DFT results

zinc telluride, [001]–[110] shear strain: +2.25% by DFT-LDA → lowest optical-branch frequency at the BZ center (negative for an imaginary mode) 187.9 cm-1